Calculations on orthorhombic HfZr₅AuSn (Pmm2, No. 25) with r²SCAN yield an avg. distance from Hf to its 14 NNs of 3.224 Å.